Simulation summary

DFT-HSE06 predicts that MgPdO<sub>3</sub> (R-3) has a V/N of 10 Å³/atom.

DFT-PBEsol predicts that gamma-trigermanium tetranitride has a V/N of 10 Å³/atom.